Simulation summary

## tetragonal CdZnTe2 (001) [zincblende (100)] on top of tetragonal TmOI (001)
r2SCAN+rVV10 with HSE06 band edges results
remark: 4f levels left out
ΔEv (CdZnTe2 relative to TmOI): 1.59 eV
ΔEc (CdZnTe2 relative to TmOI): -0.894 eV

## Fm-3m MgSe(100) on R-3m CdCN2(01-12)
r2SCAN+rVV10 with HSE06 band edges results
ΔEv (MgSe relative to CdCN2): 1.19 eV
ΔEc (MgSe relative to CdCN2): 0.129 eV

## orthorhombic Ag2BaSnSe4 (001) on top of rhombohedral BaTiF6 (10-10)
r2SCAN+rVV10 with HSE06 band edges results
ΔEv (Ag2BaSnSe4 relative to BaTiF6): 5.89 eV
ΔEc (Ag2BaSnSe4 relative to BaTiF6): 0.124 eV

## trigonal La2O2Se (01-11) on top of rhombohedral LaCuO2 (01-12)
r2SCAN+rVV10 with HSE06 band edges results
ΔEv (La2O2Se relative to LaCuO2): 0.724 eV
ΔEc (La2O2Se relative to LaCuO2): 0.169 eV

## cubic K2Se (110) on top of tetragonal Ga2AsP (112) [zincblende (110)]
r2SCAN+rVV10 with HSE06 band edges results
ΔEv (K2Se relative to Ga2AsP): -1.67 eV
ΔEc (K2Se relative to Ga2AsP): -0.465 eV

## Pbam PbZrO3(100) on F-43m HoAuSn(110)
r2SCAN+rVV10 with HSE06 band edges results
remark: 4f levels left out
ΔEv (PbZrO3 relative to HoAuSn): -2.11 eV
ΔEc (PbZrO3 relative to HoAuSn): 1.38 eV

## orthorhombic KO (110) on top of tetragonal SnO2 (110), fit 4
r2SCAN+rVV10 with HSE06 band edges results
ΔEv (KO relative to SnO2): 1.59 eV
ΔEc (KO relative to SnO2): 2.97 eV

## P63mc ZnO(10-10) on P63mc BeO(0001)A
r2SCAN+rVV10 with HSE06 band edges results
ΔEv (ZnO relative to BeO): 0.932 eV
ΔEc (ZnO relative to BeO): -6.14 eV

## rhombohedral KTbS2 (10-14) on top of rhombohedral BaGeF6 (01-12), fit 2
r2SCAN+rVV10 with HSE06 band edges results
remark: 4f levels left out
ΔEv (KTbS2 relative to BaGeF6): 5.05 eV
ΔEc (KTbS2 relative to BaGeF6): -0.368 eV

## I-4 ZnGa2Se4(100) on P4mm BaTiO3(100)
r2SCAN+rVV10 with HSE06 band edges results
ΔEv (ZnGa2Se4 relative to BaTiO3): 0.0492 eV
ΔEc (ZnGa2Se4 relative to BaTiO3): -0.807 eV

## chalcopyrite MgGeAs2 (100) on top of zircon-type CaCrO4 (110)
r2SCAN+rVV10 with HSE06 band edges results
ΔEv (MgGeAs2 relative to CaCrO4): 2.45 eV
ΔEc (MgGeAs2 relative to CaCrO4): 0.407 eV

## rhombohedral AgInO2 (01-12) on top of cubic SrS (100)
r2SCAN+rVV10 with HSE06 band edges results
ΔEv (AgInO2 relative to SrS): -0.107 eV
ΔEc (AgInO2 relative to SrS): -1.91 eV

## R-3m B(11-20) on P3221 SiO2(01-11)
r2SCAN+rVV10 with HSE06 band edges results
ΔEv (B relative to SiO2): 5.04 eV
ΔEc (B relative to SiO2): -0.767 eV

## cubic CdSe (100) on top of tetragonal BaTiO3 (100)
r2SCAN+rVV10 with HSE06 band edges results
ΔEv (CdSe relative to BaTiO3): 2.23 eV
ΔEc (CdSe relative to BaTiO3): 0.340 eV

## cubic OsSi (110) on top of cubic ZnS (110)
r2SCAN+rVV10 with HSE06 band edges results
ΔEv (OsSi relative to ZnS): 2.08 eV
ΔEc (OsSi relative to ZnS): -0.528 eV

## perovskite LaRhO3 (100) on top of cubic Si (110)
r2SCAN+rVV10 with HSE06 band edges results
ΔEv (LaRhO3 relative to Si): -1.01 eV
ΔEc (LaRhO3 relative to Si): 0.0167 eV

## rock-salt KF (100) on top of cubic SrTiO3 (100), fit 3
r2SCAN+rVV10 with HSE06 band edges results
ΔEv (KF relative to SrTiO3): -3.01 eV
ΔEc (KF relative to SrTiO3): 2.06 eV

## hexagonal ZnO (11-20) on top of monoclinic AlGa3N4 (010) [wurtzite (11-20)]
r2SCAN+rVV10 with HSE06 band edges results
ΔEv (ZnO relative to AlGa3N4): -0.649 eV
ΔEc (ZnO relative to AlGa3N4): -1.86 eV

## orthorhombic Sb2Se3 (100) on top of orthorhombic BaB2Se6 (001)
r2SCAN+rVV10 with HSE06 band edges results
ΔEv (Sb2Se3 relative to BaB2Se6): 0.576 eV
ΔEc (Sb2Se3 relative to BaB2Se6): -0.673 eV

## Cmcm CsCuO(100) on R3m CsGeI3(11-20)
r2SCAN+rVV10 with HSE06 band edges results
ΔEv (CsCuO relative to CsGeI3): 0.475 eV
ΔEc (CsCuO relative to CsGeI3): 1.59 eV

## R-3m CaCN2(11-20) on Pnma YScO3(001)
r2SCAN+rVV10 with HSE06 band edges results
ΔEv (CaCN2 relative to YScO3): 0.490 eV
ΔEc (CaCN2 relative to YScO3): -0.959 eV

## Fm-3m NaI(110) on I-42d AgInS2(101)
r2SCAN+rVV10 with HSE06 band edges results
ΔEv (NaI relative to AgInS2): -0.892 eV
ΔEc (NaI relative to AgInS2): 2.12 eV

## ilmenite-type CaSnO3 (10-14) on top of tetragonal BaTiO3 (110)
r2SCAN+rVV10 with HSE06 band edges results
ΔEv (CaSnO3 relative to BaTiO3): -0.572 eV
ΔEc (CaSnO3 relative to BaTiO3): 0.947 eV

## cubic CuBr (110) on top of cubic InP (100), fit 2
r2SCAN+rVV10 with HSE06 band edges results
ΔEv (CuBr relative to InP): 0.714 eV
ΔEc (CuBr relative to InP): 1.52 eV

## β-K2SO4 (001) on top of hexagonal CdSe (10-10)
r2SCAN+rVV10 with HSE06 band edges results
ΔEv (K2SO4 relative to CdSe): -2.05 eV
ΔEc (K2SO4 relative to CdSe): 4.08 eV

## R-3m KDyS2(10-14) on F-43m SiC(110)
r2SCAN+rVV10 with HSE06 band edges results
remark: 4f levels left out
ΔEv (KDyS2 relative to SiC): -0.719 eV
ΔEc (KDyS2 relative to SiC): 0.219 eV

## tetragonal Ba2HfS4 (001) on top of cubic YN (100)
r2SCAN+rVV10 with HSE06 band edges results
ΔEv (Ba2HfS4 relative to YN): -1.10 eV
ΔEc (Ba2HfS4 relative to YN): -0.541 eV

## monoclinic PaOBr3 (001) on top of monoclinic ZnAs2 (010)
r2SCAN+rVV10 with HSE06 band edges results
ΔEv (PaOBr3 relative to ZnAs2): -2.09 eV
ΔEc (PaOBr3 relative to ZnAs2): -0.169 eV

## Fm-3m MnO(100) on I41/amd ZrSiO4(110)
r2SCAN+rVV10 with HSE06 band edges results
ΔEv (MnO relative to ZrSiO4): 3.39 eV
ΔEc (MnO relative to ZrSiO4): -0.0879 eV

## Fm-3m CrN(100) on Fdd2 Sr3P4(110)
r2SCAN+rVV10 with HSE06 band edges results
ΔEv (CrN relative to Sr3P4): -0.175 eV
ΔEc (CrN relative to Sr3P4): -0.0575 eV

## tetragonal LaOF (001) on top of cubic BaSnO3 (100)
r2SCAN+rVV10 with HSE06 band edges results
ΔEv (LaOF relative to BaSnO3): 0.965 eV
ΔEc (LaOF relative to BaSnO3): 4.77 eV

## tetragonal Sr3SiO5 (101) on top of hexagonal MoTe2 (0001)
r2SCAN+rVV10 with HSE06 band edges results
ΔEv (Sr3SiO5 relative to MoTe2): -1.06 eV
ΔEc (Sr3SiO5 relative to MoTe2): 3.35 eV